Relaxed structures from a DFT study of Zr at the coincidence interface of Ir(111) with Ta-terminated WC-type TaN(0001)

They can include metastable forms and reference structures, such as a clean host or a free molecule. Learned potentials proposed many of the starting structures, and made any amorphous part.

A periodic cell (Ir95N39Ta52Zr), relaxed in r2SCAN with the first 42 atoms held:
187
Lattice="10.8748 0 0 -5.4374 9.4178 0 -5.4374 3.1393 24.319" pbc="T T T"
N 0.795 2.905 20.418
N 3.692 3.577 20.423
N -1.303 5.081 20.423
N 1.629 5.771 20.401
N -6.347 6.482 20.418
N -0.437 7.926 20.418
N 2.497 8.655 20.423
N -4.267 4.31 20.462
N -3.405 7.219 20.454
N -5.475 9.406 20.454
N -2.546 10.105 20.454
N 0.405 10.814 20.462
N -7.564 11.607 20.462
Ta 5.283 3.018 21.908
Ta -2.583 3.983 21.908
Ta 0.355 4.648 21.879
Ta 3.238 5.229 21.879
Ta -4.751 5.972 21.906
Ta -1.693 6.804 21.905
Ta 1.294 7.435 21.879
Ta -6.691 8.131 21.905
Ta -3.809 8.91 21.89
Ta -0.793 9.563 21.906
Ta -8.689 10.312 21.908
Ta -5.882 11.196 21.906
Ta -3.043 11.796 21.905
Ir 1.629 5.771 24.042
Ir 0.355 3.316 24.122
Ir 3.125 3.526 24.098
Ir -1.063 5.597 24.098
Ir -6.483 5.896 24.122
Ir -5.123 8.137 24.125
Ir 0.139 8.101 24.122
Ir -8.05 8.189 24.098
Ir -2.482 8.158 24.125
Ir -3.821 10.435 24.125
Ir -3.694 5.772 24.177
Ir -6.584 10.38 24.177
Ir -1.148 10.579 24.177
Ir -2.432 3.304 24.312
Ir -5.079 3.487 24.312
Ir -9.352 10.521 24.312
Ir 3.019 1.805 2.125
Ir 5.724 1.827 2.09
Ir 0.273 1.9 2.133
Ir 8.417 1.883 2.088
Ir -1.132 4.221 2.097
Ir 1.64 4.206 2.084
Ir 4.338 4.171 2.096
Ir 7.024 4.193 2.093
Ir -2.513 6.544 2.128
Ir 0.246 6.54 2.083
Ir 5.644 6.546 2.133
Ir 2.97 6.578 2.08
Ir -1.062 8.869 2.133
Ir 1.647 8.928 2.103
Ir 4.353 8.966 2.122
Ir -3.817 8.91 2.198
Ir -1.087 1.097 4.297
Ir 4.333 1.059 4.296
Ir 7.063 1.058 4.31
Ir -2.468 3.433 4.31
Ir 0.257 3.445 4.317
Ir 2.967 3.419 4.321
Ir 5.679 3.409 4.311
Ir -3.845 5.77 4.326
Ir -1.102 5.781 4.32
Ir 1.615 5.761 4.279
Ir 4.309 5.768 4.317
Ir 0.275 8.116 4.321
Ir 2.975 8.126 4.316
Ir 1.615 1.078 4.352
Ir -5.197 8.125 4.354
Ir -2.452 8.122 4.358
Ir -1.115 2.625 6.52
Ir 4.304 2.647 6.518
Ir 7.044 2.628 6.506
Ir -2.443 4.999 6.524
Ir 0.259 4.994 6.55
Ir 2.952 5.001 6.548
Ir 5.686 4.992 6.524
Ir -3.819 7.345 6.546
Ir -5.201 9.697 6.537
Ir -2.469 9.711 6.542
Ir 0.244 9.71 6.526
Ir 2.967 9.682 6.51
Ir 1.591 2.654 6.554
Ir 1.608 7.335 6.554
Ir 4.311 7.333 6.554
Ir -1.079 7.355 6.559
Ir 8.396 1.832 8.69
Ir 2.934 1.865 8.742
Ir 5.625 1.919 8.694
Ir -1.094 4.168 8.749
Ir 4.331 4.245 8.74
Ir 7.082 4.218 8.686
Ir -2.449 6.581 8.741
Ir 4.354 8.883 8.745
Ir 0.219 1.811 8.762
Ir 1.612 4.21 8.793
Ir 0.216 6.524 8.795
Ir 2.985 6.547 8.79
Ir 5.719 6.566 8.767
Ir -3.84 8.917 8.752
Zr 1.564 8.908 8.84
Ir -1.17 8.952 8.773
Ir -2.47 3.341 10.868
Ir 5.728 3.519 10.869
Ir 0.286 3.36 11.046
Ir -3.73 5.75 10.995
Ir -6.672 10.405 11.014
Ir -1.162 10.593 10.998
Ir 1.471 10.566 10.985
Ir 3.039 3.528 11.065
Ir -1.078 5.624 11.086
Ir 4.339 5.857 11.061
Ir -5.181 8.112 11.066
Ir 2.838 8.135 11.135
Ir -2.497 8.178 11.054
Ir -3.889 10.466 11.06
Ir 1.598 5.783 11.191
Ir 0.086 8.034 11.156
Ta -0.432 1.76 13.286
Ta 2.419 2.369 13.29
Ta 5.312 3.018 13.288
Ta -2.57 3.981 13.284
Ta 0.351 4.645 13.327
Ta 3.245 5.22 13.328
Ta -4.734 5.976 13.293
Ta -1.691 6.812 13.296
Ta 1.306 7.444 13.35
Ta -6.668 8.138 13.317
Ta -3.799 8.911 13.289
Ta -0.776 9.587 13.295
Ta 2.212 10.282 13.322
N -2.109 2.182 14.743
N -4.254 4.316 14.738
N -3.398 7.221 14.743
N -5.466 9.399 14.746
N -2.538 10.102 14.738
N 0.415 10.81 14.749
N 0.804 2.898 14.777
N 3.706 3.573 14.775
N -1.294 5.08 14.779
N 1.635 5.767 14.805
N 4.538 6.478 14.787
N -0.432 7.929 14.787
N 2.505 8.655 14.804
Ta 2.475 2.381 16.166
Ta 5.401 3.101 16.162
Ta -2.555 3.845 16.161
Ta 0.377 4.568 16.179
Ta 3.306 5.278 16.181
Ta -4.65 6.006 16.167
Ta -1.718 6.739 16.169
Ta 1.223 7.46 16.19
Ta -6.723 8.187 16.178
Ta -3.802 8.909 16.16
Ta -0.864 9.626 16.168
Ta 2.067 10.363 16.175
Ta -5.889 11.096 16.165
N 0.799 2.871 17.599
N 3.729 3.581 17.6
N -4.23 4.316 17.601
N -1.309 5.05 17.601
N 1.634 5.768 17.604
N -6.312 6.493 17.603
N -3.394 7.218 17.599
N -0.46 7.944 17.603
N 2.482 8.677 17.608
N -5.472 9.4 17.601
N -2.544 10.11 17.599
N 0.387 10.837 17.604
N -7.566 11.577 17.603
Ta 5.394 3.102 19.039
Ta -2.561 3.847 19.038
Ta 0.372 4.569 19.023
Ta 3.301 5.279 19.024
Ta -4.655 6.007 19.035
Ta -1.723 6.739 19.032
Ta 1.221 7.462 19.026
Ta -6.728 8.191 19.035
Ta -3.806 8.91 19.035
Ta -0.869 9.626 19.035
Ta -8.813 10.364 19.042
Ta -5.895 11.096 19.035
Ta -2.967 11.8 19.031

A periodic cell (Ir95N39Ta52Zr), relaxed in r2SCAN with the first 42 atoms held:
187
Lattice="10.8748 0 0 -5.4374 9.4178 0 -5.4374 3.1393 24.319" pbc="T T T"
N 0.795 2.905 20.418
N 3.692 3.577 20.423
N -1.303 5.081 20.423
N 1.629 5.771 20.401
N -6.347 6.482 20.418
N -0.437 7.926 20.418
N 2.497 8.655 20.423
N -4.267 4.31 20.462
N -3.405 7.219 20.454
N -5.475 9.406 20.454
N -2.546 10.105 20.454
N 0.405 10.814 20.462
N -7.564 11.607 20.462
Ta 5.283 3.018 21.908
Ta -2.583 3.983 21.908
Ta 0.355 4.648 21.879
Ta 3.238 5.229 21.879
Ta -4.751 5.972 21.906
Ta -1.693 6.804 21.905
Ta 1.294 7.435 21.879
Ta -6.691 8.131 21.905
Ta -3.809 8.91 21.89
Ta -0.793 9.563 21.906
Ta -8.689 10.312 21.908
Ta -5.882 11.196 21.906
Ta -3.043 11.796 21.905
Ir 1.629 5.771 24.042
Ir 0.355 3.316 24.122
Ir 3.125 3.526 24.098
Ir -1.063 5.597 24.098
Ir -6.483 5.896 24.122
Ir -5.123 8.137 24.125
Ir 0.139 8.101 24.122
Ir -8.05 8.189 24.098
Ir -2.482 8.158 24.125
Ir -3.821 10.435 24.125
Ir -3.694 5.772 24.177
Ir -6.584 10.38 24.177
Ir -1.148 10.579 24.177
Ir -2.432 3.304 24.312
Ir -5.079 3.487 24.312
Ir -9.352 10.521 24.312
Ir 3.025 1.815 2.126
Ir 5.73 1.836 2.098
Ir 0.283 1.906 2.133
Ir 8.428 1.889 2.088
Ir -1.123 4.229 2.092
Ir 1.651 4.209 2.084
Ir 4.346 4.179 2.095
Ir 7.03 4.202 2.09
Ir -2.508 6.555 2.129
Ir 0.256 6.552 2.086
Ir 2.978 6.587 2.087
Ir 5.651 6.555 2.136
Ir -1.055 8.883 2.132
Ir 1.657 8.94 2.093
Ir 4.361 8.973 2.128
Ir -3.811 8.92 2.2
Ir -1.091 1.1 4.327
Ir 4.359 1.065 4.326
Ir 7.073 1.074 4.308
Ir 2.964 3.443 4.292
Ir 5.691 3.423 4.308
Ir -2.44 3.456 4.277
Ir 0.268 3.455 4.318
Ir -3.832 5.78 4.327
Ir -1.09 5.792 4.318
Ir 1.626 5.787 4.31
Ir 4.321 5.777 4.32
Ir 0.286 8.109 4.289
Ir 2.985 8.138 4.321
Ir 1.629 1.092 4.355
Ir -5.184 8.138 4.356
Ir -2.443 8.137 4.357
Ir -1.1 2.65 6.52
Ir 1.614 2.671 6.544
Ir 4.327 2.673 6.527
Ir 7.069 2.658 6.491
Ir -2.43 5.01 6.518
Ir 5.705 5.004 6.529
Ir -3.8 7.357 6.549
Ir -1.07 7.369 6.542
Ir -5.181 9.711 6.547
Ir -2.447 9.729 6.549
Ir 0.268 9.712 6.514
Ir 2.972 9.696 6.526
Ir 0.276 5.013 6.561
Ir 2.975 5.011 6.555
Ir 4.333 7.341 6.556
Ir 1.618 7.359 6.557
Ir 8.437 1.828 8.693
Ir 2.91 1.876 8.735
Ir -1.068 4.192 8.738
Ir -3.751 4.273 8.697
Ir -2.423 6.604 8.744
Ir -3.813 8.935 8.747
Ir 4.336 8.908 8.748
Ir 0.238 1.831 8.771
Zr 5.663 1.914 8.76
Ir 1.64 4.22 8.796
Ir 4.335 4.301 8.756
Ir 0.255 6.581 8.791
Ir 2.976 6.599 8.8
Ir 5.745 6.584 8.769
Ir 1.599 8.907 8.757
Ir -1.133 8.952 8.768
Ir -2.44 3.362 10.853
Ir 5.761 3.607 10.949
Ir 0.315 3.385 11.047
Ir -3.687 5.798 11.007
Ir -5.14 8.14 11.048
Ir -6.628 10.427 11.015
Ir 1.512 10.559 10.964
Ir 3.07 3.56 11.081
Ir -1.046 5.674 11.066
Ir 4.344 5.92 11.077
Ir -2.452 8.201 11.073
Ir 0.186 8.154 11.051
Ir 2.835 8.191 11.103
Ir -3.864 10.491 11.059
Ir -1.181 10.624 11.06
Ir 1.622 5.803 11.183
Ta -0.438 1.763 13.292
Ta 2.402 2.367 13.294
Ta 5.298 2.975 13.306
Ta -2.597 3.956 13.28
Ta 0.344 4.647 13.323
Ta 3.24 5.212 13.328
Ta -4.753 5.95 13.29
Ta -1.713 6.785 13.295
Ta 1.297 7.436 13.33
Ta 4.199 8.117 13.298
Ta -3.806 8.908 13.289
Ta -0.781 9.543 13.303
Ta 2.194 10.281 13.32
N -2.122 2.166 14.744
N -4.266 4.298 14.746
N -3.408 7.21 14.737
N -5.471 9.396 14.741
N -2.546 10.093 14.74
N 0.796 2.896 14.78
N 3.702 3.564 14.779
N -1.308 5.068 14.774
N 1.63 5.762 14.799
N 4.532 6.47 14.785
N -0.439 7.916 14.785
N 2.5 8.641 14.79
N 0.408 10.789 14.758
Ta 2.469 2.374 16.167
Ta 5.394 3.092 16.169
Ta -2.563 3.836 16.162
Ta 0.37 4.561 16.178
Ta 3.3 5.271 16.18
Ta -4.657 5.998 16.165
Ta -1.726 6.728 16.167
Ta 1.219 7.45 16.183
Ta -6.728 8.18 16.171
Ta -3.808 8.901 16.158
Ta -0.87 9.615 16.171
Ta 2.062 10.352 16.173
Ta -5.895 11.088 16.166
N 0.794 2.866 17.599
N 3.725 3.576 17.602
N -4.234 4.311 17.601
N -1.314 5.044 17.599
N 1.629 5.763 17.602
N -6.317 6.489 17.601
N -3.399 7.212 17.598
N -0.464 7.936 17.602
N 2.478 8.67 17.604
N -5.477 9.395 17.599
N -2.549 10.105 17.599
N 0.383 10.83 17.605
N -7.57 11.571 17.602
Ta 5.392 3.099 19.041
Ta -2.563 3.844 19.039
Ta 0.369 4.567 19.022
Ta 3.299 5.277 19.023
Ta -4.657 6.005 19.034
Ta -1.726 6.736 19.031
Ta 1.218 7.458 19.024
Ta -6.73 8.188 19.033
Ta -3.809 8.907 19.034
Ta -0.871 9.623 19.036
Ta -8.815 10.36 19.042
Ta -5.897 11.094 19.034
Ta -2.97 11.797 19.032

A periodic cell (Ir95N39Ta52Zr), relaxed in r2SCAN with the first 42 atoms held:
187
Lattice="10.8748 0 0 -5.4374 9.4178 0 -5.4374 3.1393 24.319" pbc="T T T"
N 0.795 2.905 20.418
N 3.692 3.577 20.423
N -1.303 5.081 20.423
N 1.629 5.771 20.401
N -6.347 6.482 20.418
N -0.437 7.926 20.418
N 2.497 8.655 20.423
N -4.267 4.31 20.462
N -3.405 7.219 20.454
N -5.475 9.406 20.454
N -2.546 10.105 20.454
N 0.405 10.814 20.462
N -7.564 11.607 20.462
Ta 5.283 3.018 21.908
Ta -2.583 3.983 21.908
Ta 0.355 4.648 21.879
Ta 3.238 5.229 21.879
Ta -4.751 5.972 21.906
Ta -1.693 6.804 21.905
Ta 1.294 7.435 21.879
Ta -6.691 8.131 21.905
Ta -3.809 8.91 21.89
Ta -0.793 9.563 21.906
Ta -8.689 10.312 21.908
Ta -5.882 11.196 21.906
Ta -3.043 11.796 21.905
Ir 1.629 5.771 24.042
Ir 0.355 3.316 24.122
Ir 3.125 3.526 24.098
Ir -1.063 5.597 24.098
Ir -6.483 5.896 24.122
Ir -5.123 8.137 24.125
Ir 0.139 8.101 24.122
Ir -8.05 8.189 24.098
Ir -2.482 8.158 24.125
Ir -3.821 10.435 24.125
Ir -3.694 5.772 24.177
Ir -6.584 10.38 24.177
Ir -1.148 10.579 24.177
Ir -2.432 3.304 24.312
Ir -5.079 3.487 24.312
Ir -9.352 10.521 24.312
Ir 3.018 1.807 2.128
Ir 5.723 1.826 2.091
Ir 0.275 1.9 2.13
Ir 8.422 1.881 2.089
Ir -1.128 4.216 2.101
Ir 1.641 4.201 2.085
Ir 4.337 4.169 2.095
Ir 7.024 4.191 2.088
Ir -2.513 6.542 2.124
Ir 0.248 6.538 2.082
Ir 5.643 6.545 2.13
Ir 2.97 6.576 2.084
Ir -1.061 8.871 2.133
Ir 1.649 8.927 2.094
Ir 4.354 8.966 2.124
Ir -3.818 8.91 2.196
Ir 4.347 1.048 4.327
Ir -1.103 1.078 4.323
Ir 1.614 1.073 4.347
Ir 7.062 1.054 4.301
Ir -2.47 3.43 4.3
Ir 0.255 3.443 4.308
Ir 2.969 3.418 4.318
Ir 5.678 3.409 4.303
Ir -3.849 5.766 4.318
Ir -1.103 5.778 4.312
Ir 1.617 5.773 4.301
Ir 4.309 5.764 4.316
Ir -2.457 8.119 4.345
Ir 0.277 8.113 4.311
Ir 2.974 8.122 4.317
Ir -5.196 8.121 4.35
Ir -1.115 2.63 6.515
Ir 4.308 2.65 6.523
Ir 7.06 2.641 6.471
Ir 1.579 2.66 6.512
Ir -2.446 4.991 6.508
Ir 0.255 4.989 6.549
Ir 5.689 4.989 6.524
Ir -3.816 7.34 6.538
Ir -1.087 7.322 6.508
Ir 4.322 7.325 6.549
Ir -5.195 9.691 6.54
Ir -2.47 9.705 6.536
Ir 0.244 9.7 6.524
Ir 2.96 9.672 6.526
Ir 2.958 4.996 6.562
Ir 1.604 7.334 6.562
Ir 0.218 1.818 8.742
Ir 8.379 1.801 8.693
Ir 2.925 1.868 8.719
Ir 5.665 1.892 8.686
Ir -1.093 4.17 8.745
Ir 7.088 4.215 8.682
Ir -2.444 6.573 8.729
Ir -3.829 8.917 8.743
Ir -1.136 8.911 8.74
Ir 4.328 8.886 8.748
Ir 1.605 4.198 8.787
Ir 4.332 4.244 8.751
Ir 0.238 6.554 8.788
Ir 2.957 6.573 8.794
Ir 5.729 6.564 8.764
Ir 1.563 8.911 8.756
Ir -2.47 3.326 10.864
Ir 5.742 3.55 10.899
Ir 1.492 10.496 10.892
Zr -1.218 10.604 10.9
Ir -3.724 5.753 10.985
Ir 4.335 5.87 11.046
Ir -6.66 10.403 11.019
Ir -3.933 10.466 11.027
Ir 0.289 3.361 11.063
Ir 3.02 3.566 11.066
Ir -1.078 5.645 11.075
Ir -5.165 8.11 11.059
Ir 0.148 8.055 11.107
Ir -2.488 8.151 11.061
Ir 2.807 8.166 11.114
Ir 1.587 5.798 11.194
Ta -0.442 1.757 13.297
Ta 2.4 2.384 13.299
Ta 5.34 3.02 13.308
Ta -2.562 3.978 13.28
Ta 0.346 4.655 13.328
Ta 3.26 5.223 13.327
Ta -4.735 5.98 13.282
Ta -1.674 6.812 13.303
Ta 1.33 7.437 13.345
Ta -6.664 8.146 13.295
Ta -3.735 8.938 13.28
Ta 2.2 10.314 13.305
Ta -0.739 9.514 13.364
N -2.107 2.181 14.747
N -4.245 4.317 14.741
N -3.392 7.224 14.737
N -5.457 9.409 14.734
N 0.805 2.903 14.781
N 3.712 3.57 14.77
N -1.292 5.08 14.784
N 1.644 5.767 14.805
N 4.548 6.484 14.78
N -0.418 7.921 14.802
N 2.518 8.661 14.788
N -2.538 10.097 14.763
N 0.435 10.81 14.765
Ta 2.48 2.381 16.17
Ta 5.407 3.102 16.17
Ta -2.551 3.847 16.163
Ta 0.381 4.57 16.181
Ta 3.313 5.28 16.18
Ta -4.644 6.008 16.162
Ta -1.716 6.736 16.174
Ta 1.233 7.46 16.191
Ta -6.717 8.19 16.169
Ta -3.798 8.909 16.159
Ta -0.859 9.629 16.184
Ta 2.074 10.363 16.174
Ta -5.885 11.096 16.167
N 0.802 2.872 17.601
N 3.733 3.583 17.601
N -4.227 4.318 17.601
N -1.306 5.049 17.603
N 1.639 5.768 17.603
N -6.309 6.495 17.6
N -3.392 7.218 17.599
N -0.456 7.942 17.607
N 2.487 8.678 17.605
N -5.469 9.4 17.599
N -2.541 10.111 17.604
N 0.392 10.838 17.609
N -7.563 11.577 17.604
Ta 5.396 3.103 19.041
Ta -2.559 3.847 19.039
Ta 0.373 4.569 19.024
Ta 3.303 5.28 19.023
Ta -4.653 6.008 19.034
Ta -1.722 6.739 19.034
Ta 1.223 7.462 19.027
Ta -6.726 8.191 19.033
Ta -3.805 8.91 19.035
Ta -0.867 9.626 19.04
Ta -8.811 10.364 19.043
Ta -5.893 11.096 19.035
Ta -2.966 11.8 19.033

A slab (Ir95N39Ta52Zr, net moment 4 μB), relaxed in r2SCAN with the first 42 atoms held:
187
Lattice="10.8748 0 0 -5.4374 9.4178 0 0 0 34.94" pbc="T T F"
N 0.794 2.904 13.614
N 3.691 3.576 13.62
N -1.304 5.081 13.62
N 1.628 5.771 13.597
N 4.528 6.481 13.614
N -0.437 7.926 13.614
N 2.497 8.654 13.62
N 2.89 0.687 13.651
N 5.841 1.395 13.658
N 8.748 2.189 13.658
N 6.608 4.309 13.658
N -3.405 7.219 13.651
N 5.399 9.405 13.651
Ta 4.644 0.145 15.103
Ta 7.623 0.894 15.105
Ta -0.446 1.777 15.103
Ta 2.394 2.377 15.102
Ta 5.282 3.017 15.105
Ta 8.292 3.983 15.105
Ta 0.354 4.648 15.075
Ta 3.237 5.228 15.075
Ta 6.123 5.971 15.103
Ta -1.693 6.804 15.102
Ta 1.293 7.435 15.075
Ta 4.184 8.131 15.102
Ta -3.809 8.91 15.086
Ir 1.628 5.771 17.238
Ir 1.616 1.017 17.322
Ir 0.355 3.316 17.318
Ir 3.124 3.526 17.295
Ir -1.064 5.597 17.295
Ir 4.391 5.895 17.318
Ir 0.139 8.101 17.318
Ir 5.751 8.137 17.322
Ir -2.483 8.158 17.322
Ir 2.824 8.189 17.295
Ir 9.727 0.962 17.374
Ir 4.289 1.16 17.374
Ir 7.18 5.771 17.374
Ir 6.96 1.103 17.509
Ir 8.442 3.304 17.509
Ir 5.795 3.487 17.509
Ta 4.556 0.216 6.505
Ta 7.484 0.942 6.506
Ta -0.464 1.665 6.505
Ta 2.465 2.388 6.503
Ta 5.393 3.113 6.506
Ta 8.319 3.838 6.506
Ta 0.372 4.562 6.5
Ta 3.302 5.287 6.5
Ta 6.229 6.012 6.505
Ta -1.72 6.736 6.503
Ta 1.209 7.462 6.5
Ta 4.138 8.186 6.503
Ta -3.809 8.91 6.506
N 2.883 0.697 7.969
N 5.811 1.423 7.97
N 8.739 2.149 7.97
N 0.792 2.872 7.966
N 3.72 3.595 7.966
N 6.646 4.321 7.97
N -1.302 5.046 7.966
N 1.628 5.77 7.961
N 4.557 6.495 7.966
N -3.393 7.22 7.969
N -0.464 7.944 7.966
N 2.466 8.67 7.966
N 5.394 9.394 7.969
Ta 4.557 0.215 9.36
Ta 7.486 0.942 9.361
Ta -0.463 1.667 9.36
Ta 2.465 2.388 9.357
Ta 5.393 3.112 9.361
Ta 8.318 3.84 9.361
Ta 0.372 4.564 9.35
Ta 3.301 5.286 9.35
Ta 6.227 6.012 9.36
Ta -1.72 6.737 9.357
Ta 1.211 7.462 9.35
Ta 4.139 8.187 9.357
Ta -3.809 8.91 9.361
N 2.886 0.696 10.799
N 5.815 1.421 10.799
N 8.738 2.153 10.799
N 0.792 2.873 10.789
N 3.721 3.59 10.789
N 6.643 4.319 10.799
N -1.307 5.048 10.789
N 1.628 5.771 10.777
N 4.556 6.495 10.789
N -3.395 7.218 10.799
N -0.463 7.943 10.789
N 2.47 8.673 10.789
N 5.394 9.397 10.798
Ta 4.565 0.209 12.232
Ta 7.494 0.944 12.236
Ta -0.461 1.677 12.232
Ta 2.466 2.384 12.226
Ta 5.391 3.104 12.236
Ta 8.312 3.846 12.236
Ta 0.37 4.569 12.212
Ta 3.297 5.282 12.212
Ta 6.218 6.008 12.232
Ta -1.723 6.738 12.226
Ta 1.217 7.461 12.212
Ta 4.142 8.189 12.226
Ta -3.809 8.91 12.234
Ir 0.257 0.257 19.609
Ir 2.976 0.298 19.609
Ir 8.37 0.261 19.647
Ir 1.657 2.65 19.616
Ir 4.361 2.689 19.646
Ir -2.408 4.946 19.647
Ir 0.295 4.965 19.612
Ir 2.992 5.02 19.612
Ir -3.785 7.341 19.608
Ir -1.088 7.307 19.616
Ir 1.597 7.329 19.612
Ir 4.317 7.356 19.616
Ir 5.648 0.262 19.651
Ir -1.047 2.589 19.651
Ir 7.066 2.631 19.725
Ir 5.721 5.045 19.65
Ir 0.293 1.832 21.839
Ir 2.991 1.849 21.841
Ir -1.066 4.183 21.84
Ir 1.645 4.2 21.834
Ir 4.351 4.231 21.84
Ir 0.261 6.543 21.834
Ir -2.447 6.553 21.841
Ir 2.981 6.57 21.834
Ir 5.709 6.582 21.839
Ir -3.809 8.91 21.843
Ir -1.114 8.898 21.839
Ir 1.601 8.899 21.84
Ir 4.345 8.91 21.842
Ir 5.693 1.846 21.865
Ir 8.434 1.834 21.864
Ir 7.073 4.215 21.865
Ir 4.354 1.06 24.049
Ir 9.784 1.068 24.049
Ir 7.063 5.766 24.049
Ir 1.631 1.055 24.089
Ir 7.066 1.056 24.062
Ir 0.276 3.411 24.068
Ir 2.989 3.412 24.066
Ir 5.703 3.419 24.062
Ir 8.431 3.418 24.062
Ir -1.093 5.772 24.067
Ir 1.629 5.771 24.061
Ir 4.349 5.779 24.068
Ir -2.456 8.127 24.09
Ir 0.262 8.123 24.068
Ir 2.992 8.128 24.067
Ir 5.712 8.131 24.09
Ir 0.29 0.268 26.344
Ir 2.972 0.265 26.342
Ir 5.702 0.285 26.258
Ir 8.431 0.288 26.256
Ir -1.094 2.623 26.258
Ir 1.634 2.612 26.287
Ir 4.355 2.622 26.256
Ir 7.066 2.632 26.277
Ir -2.461 4.986 26.256
Ir 0.269 4.984 26.275
Ir 2.991 4.985 26.275
Ir 5.717 4.987 26.258
Ir -1.106 7.346 26.287
Ir 1.629 7.343 26.275
Ir -3.809 7.362 26.342
Ir 4.364 7.353 26.288
Ir 5.695 1.837 28.439
Ir 8.44 1.841 28.438
Ir 1.632 4.2 28.448
Ir 7.068 4.216 28.438
Ir 0.27 6.553 28.448
Ir 2.99 6.56 28.448
Ir 0.263 1.918 28.452
Ir 2.999 1.912 28.454
Ir -1.094 4.198 28.458
Ir 4.354 4.198 28.458
Ir -2.395 6.513 28.453
Ir 5.652 6.515 28.453
Ir -1.025 8.881 28.453
Ir 1.629 8.916 28.458
Ir 4.285 8.886 28.454
Zr -3.809 8.91 28.785
